Simulation summary

[LDA] K2Li2AsBr (R3m, #160): computed min. direct gap = 0.236 eV
[PBE] BaSrTiSnO6 (F-43m, #216): computed min. direct gap = 2.620 eV
[GW (G₀W₀@PBE)] Al2AsSb (R3m), +3% uniaxial strain along [11-20]: computed min. direct gap = 0.901 eV
[PBEsol] cubic PbTiO3 (Pm-3m), started as Pmmm: computed min. direct gap = 1.585 eV